When Lu₂YAlO₆ (R3̄, No. 148) is calculated with DFT-PBEsol, the formation energy is -3.40 eV atom⁻¹. We ran OFR2 on TiHfCr (Imma, No. 74) (remark: doubtful: it includes the strain energy of another functional's geometry) and found that its formation energy is 0.10 eV atom⁻¹. When TiAu₄ (I4/m, No. 87) is calculated with PET-OMAD-S (machine-learned potential), the formation energy is -0.34 eV atom⁻¹. When Al₅PAs₄ (R3̄m, No. 166) is calculated with DFT (r2SCAN), the formation energy is -0.28 eV atom⁻¹.